Computed values

Task: estimate the LDA result for SnTiMoSe₆ (space group Cm).
Answer: atomic volume 21.2 Å³/atom